cubic Y2O3 [Ia-3], N on O's site next to interstitial H, charge -1, spin 1/2, about C1 symmetry, nucleus: Y with 6 O at 2.24 to 2.39 Å, 3.78 Å from the atom with the most spin by r2SCAN on HSE06 geometries (remark: hardly checked against measurements for such a metal; this charge is never the stable one; the orbital term is left out, and may be large; the isotropic part lacks core polarization) → ⁸⁹Y isotropic hyperfine coupling constant -22.5 MHz, A_dip(⁸⁹Y) (A∥ = A_iso + 2A_dip) -3.01 MHz